Simulation summary

- Nb<sub>2</sub>Ta<sub>3</sub>Al (R-3m, rhombohedral): HSE06 calculated energy gap 0.0 eV
- PdSnSe<sub>4</sub> (C2/m, monoclinic), ultrathin sheet, 1 layer: HSE06+D3 calculated energy gap 1.2 eV
- Ni<sub>5</sub>Al(10-10) (P-62m, hexagonal), 11.2 Å film: HSE06 calculated energy gap 0.0 eV
- Sc<sub>5</sub>PtAu<sub>4</sub>(110) (P4/mmm, tetragonal), 7.1 Å film: vdW-DF-cx calculated energy gap 0.0 eV